First-principles data

Formula; Symmetry; System; Method; Orientation-averaged phonon thermal conductivity at room temperature from the Boltzmann transport equation using r²SCAN and a modified mass for one element [W/(m K)]; Largest eigenvalue of κ_lat (r2SCAN, phonon BTE, T = 300 K, one element's mass altered) [W/(m K)]; Minimum over directions of the lattice thermal conductivity κl at room temperature from r2SCAN Boltzmann transport with mass substitution on one element [W/(m K)]; Ratio of maximum to minimum directional lattice thermal conductivity at room temperature from the Boltzmann transport equation with r2SCAN and an altered atomic mass for one element; Orientationally averaged lattice thermal conductivity κl at room temperature with monoisotopic elements and mass substitution on one species (Peierls–Boltzmann equation, r2SCAN) [W/(m K)]; Mean relative phonon linewidth at room temperature (BTE, r2SCAN, one element's mass changed) [%]
CaB4O7; Pmn21; temperature: 300, mass of: Ca, mass: 200.6; Boltzmann equation in r²SCAN, with Ca's mass set to 200.6; 9.25; 10.46; 7.00; 1.50; 9.74; 0.90